Ar + V system (two neutral atoms in free space), lowest potential curve found, separated-atom asymptote set to zero / scalar-relativistic Hartree-Fock (remark: not checked against measurements) / energy relative to the separated atoms at R = 1.1 Å: 59.03 eV / energy relative to the separated atoms at R = 1.2 Å: 41.93 eV / energy relative to the separated atoms at R = 1.3 Å: 29.96 eV / energy relative to the separated atoms at R = 1.4 Å: 21.45 eV / energy relative to the separated atoms at R = 1.5 Å: 15.19 eV / energy relative to the separated atoms at R = 1.6 Å: 10.67 eV
BH* + * → B* + H* on Ru(10-11), with * a surface site / rev-vdW-DF2 (remark: not checked against measurements) / reaction energy relative to isolated adsorbed species, without coadsorbate interactions: -0.46 eV
aqueous cleavage of the Si-O bond of Si(OH)3-OH by HF with acetic acid, associative mechanism, 3 additional explicit waters, preformed etchant complex at 1 mol/L / r²SCAN-D4/SMD//B3LYP-D4 (remark: this method missed its lab check) / relative Gibbs energy of the post-reaction complex (25 °C, separated reactants as zero): -9.5 kJ/mol
non-crystalline InGaZnO4 formed by cooling at 3 kelvin per picosecond, O atom (bonded to 2 In and 1 Ga at 1.83 to 2.12 Å), defect-free quenched configuration #5 / LAK on r²SCAN geometries (remark: such values missed their lab check; a learned potential made the glass) / ¹⁷O quadrupolar coupling constant C_Q: 3.54 MHz
polar Pca2₁ HfO2 containing Mg on 3.12% of cation sites together with compensating O-site vacancies on 1.56% of O sites, (111) film, ε_xx = ε_yy = -3%, single SQS cell (Hf31MgO63), lowest unconstrained switching pathway found, 32 f.u. switched / r²SCAN (remark: not checked against measurements; the path passes a structure below both polar states) / transition-state energy for polarization switching, relative to the initial polar state: 24.9 meV per formula unit
N + Hf system (two neutral atoms in free space), lowest electronic state found, positive when Hf carries the partial positive charge / scalar-relativistic r²SCAN / dipole at 1.1 Å internuclear separation: -0.99 D / dipole at 1.2 Å internuclear separation: 0.21 D / dipole at 1.3 Å internuclear separation: 1.50 D / dipole at 1.4 Å internuclear separation: 2.70 D / dipole at 1.5 Å internuclear separation: 3.72 D
the gas-phase reaction MoF5(OEt) → MoF5 + OEt / r²SCAN-D4//PBE0-D3(BJ) (remark: not checked against measurements) / bond dissociation enthalpy at 298 K: 291.1 kJ/mol
non-crystalline In–Ga–Zn oxide with [In]:[Ga]:[Zn] = 1:1:2, In atom (bonded to 5 O at 2.04 to 2.23 Å), defect-free quenched configuration #6 / HSE06 on r²SCAN geometries (remark: such values missed their lab check, which had only other elements; a learned potential made the glass) / ¹¹⁵In quadrupole coupling C_Q (eQV_zz/h): -240 MHz
m-hafnium oxide, H-on-O substitution, H relaxed away from the three-coordinate oxygen site, -1 charge state / PBEsol (remark: rough, as an atom is too loosely held to be harmonic) / longitudinal spring constant between hydrogen and its nearest hafnium atom among the neighbors of its relaxed and initial positions: 2.6 eV/Å² / longitudinal force constant between H and the 2nd nearest of the Hf atoms neighboring it or its starting site: 1.6 eV/Å² / longitudinal spring constant between hydrogen and its 3rd nearest hafnium atom among the neighbors of its relaxed and initial positions: 0.9 eV/Å² / longitudinal spring constant between hydrogen and its nearest oxygen atom among the neighbors of its relaxed and initial positions: 1.3 eV/Å² / longitudinal force constant between H and the 2nd nearest of the O atoms neighboring it or its starting site: 1.3 eV/Å² / longitudinal spring constant between hydrogen and its 3rd nearest oxygen atom among the neighbors of its relaxed and initial positions: 1.2 eV/Å²
Si(111) with a full layer of H, one on each top Si atom, etch step Cl(g) → Cl (on the site's own Si), with none of the surface's bonds parted (the first reaction of Cl• near the Si-Si back bond of (*Si)3SiCl), 1.15 nm^2 surface supercell / HSE06-D3(BJ)//r²SCAN+rVV10 (remark: this method missed its lab check on barriers; a barrierless path may exist; another bond may react more easily; its electronic state is in doubt; semilocal DFT tends to lower or remove radicals' barriers; the etchant has already bound at the start; the saddle may be that of another motion; without the halogen atom's spin-orbit coupling) / transition-state energy vs. reactants at infinite separation: -0.78 eV
reaction ScCp3(g) + 3 AlH3(N(CH3)3)(g) → Al3Sc(s) + 3 CpH(g) + 3 N(CH3)3(g) + 3 H2(g) / RPBE//rev-vdW-DF2 (remark: this method missed its lab check, putting depositions too far uphill) / ΔE_elec of reaction: 0.05 eV / Gibbs free energy of reaction at 200 °C and 1 bar partial pressure of each gas: -3.16 eV / Gibbs free energy of reaction at 300 °C and 1 bar partial pressure of each gas: -3.82 eV / Gibbs free energy of reaction at 400 °C and 1 bar partial pressure of each gas: -4.47 eV
amorphous Si3N4 with surface densities of 4.3 NH2 and 4.3 NH per nm², reaction [C6H5S]* + Ru(tmm)(CO)3 → [C6H5S]Ru(tmm)(CO)2* + CO (Ru(tmm)(CO)3 = tricarbonyl(trimethylenemethane)ruthenium) at a full inhibitor layer of benzenethiol (bound by PhSH + NH2* → C6H5S* + NH3; 3.4 per nm²), surface cell area 1.16 nm², p = 10 Pa / transition-state theory on HSE06-D3(BJ)//r²SCAN+rVV10 (remark: not checked against measurements; a higher saddle may lie on the way; an unconfirmed saddle; its edge-sharing tetrahedra may be unusually reactive; one patch of a glass that a learned potential made; the slab has a lower form; with estimated vibrations) / log10 of net reaction events per site per second at 150 °C, disregarding competing reactions: -32.7 / log10 of net reaction events per site per second at 250 °C, disregarding competing reactions: -26.5 / log10 of net reaction events per site per second at 350 °C, disregarding competing reactions: -22.3
a 2-atom Mn cluster on α-cristobalite SiO2(101) with 4.9 single silanols per nm², unreacted with the surface / r²SCAN+rVV10 (remark: this method missed its lab check; the heaped form may be barely stable, or a saddle; its magnetic state differs between methods) / energy of the heaped or upright form less the flat-lying form: 0.36 eV
gas-phase reaction BiH2(NEtMe) → BiH2(NHMe) + C2H4 / CCSD(T)//PBE0-D3(BJ) (remark: not checked against measurements) / ΔH_rxn at 298 K: 78.1 kJ/mol
the reaction Si(CH3)(N(C(CH3)(NCH3))(CH3))* → SiN(C(CH3)(NCH3))(CH3)* + CH3* on Co(0001) / r²SCAN+rVV10//rev-vdW-DF2 (remark: the same calculation in rev-vdW-DF2 missed its lab check) / reaction barrier measured from the adsorbed reactant: 1.26 eV
HfZrO4 (Cmmm), W on Zr's site / DD-RSH-CAM / ZPL energy for hole capture by the +1 charge state: 3.59 eV / Franck–Condon shift for hole capture at charge +1: 1.27 eV / mean energy of the phonons coupled to hole capture by a centre of charge +1: 82 meV / HR factor S, lower limit (h⁺ capture, charge state +1): 15.6 / classical hole capture barrier from the configuration coordinate diagram (initial charge +1): 1.05 eV / PL peak position for radiative hole capture by the +1 charge state: 2.31 eV